Simulation summary

| Compound | Case | Functional | Isosteric heat of adsorption [kJ mol⁻¹] |
|---|---|---|---|
| SiO2 zeolite TON at 313 K and 5.5 bar | undiluted CF4 feed | VASP (rev-vdW-DF2) | 32.5 |